Simulation summary

Mn-substituted GaN (P63mc, Ga-site dopant fraction 2.78%, dopant concentration 1.2×10²¹ cm⁻³), periodic array of neutral dopants, at the undoped r2SCAN lattice, site symmetry 3m, no spin-orbit coupling
functional: LAK on r2SCAN geometries
remark: not checked against measurements
share of the conduction band edge on Mn: 0.5 %
spin splitting of the conduction band edge (minority minus majority): 0.020 eV